DFT results

With r2SCANh, we obtain for C10H22MgN4O16P4 in P-1, triclinic (at 4 GPa) a calculated band gap of 5.4 eV.
With PET-MAD-S 1.6 (machine-learned potential), we obtain for Li2ZnSiS2Te2 in C2, monoclinic (remark: without LO-TO splitting) a highest zone-center phonon frequency of 496 cm-1.